Calculated properties

Formula  System  Theory  Remark  Result
B2 OsSi  -  PBEsol  not checked against measurements  EPC constant λ 0.175; transport EPC constant λ_tr 0.159; logarithmic average phonon frequency ω_log 16.3 meV
amorphous HfO₂ surface bearing 6.7 OH groups per nm²  reaction OH* + BuNH2 → C4H10N* + H2O (BuNH2 = butylamine), at a gas pressure of 10 Pa, in a 1.19 nm² simulation cell  transition-state theory on ωB97M-V//r2SCAN+rVV10  not checked against measurements; one patch of a glass that a learned potential made  Arrhenius desorption energy E_des of the gaseous product, T = 250 °C 0.69 eV; log10 of the desorption rate constant of the gaseous product in s⁻¹ at 250 °C 10.1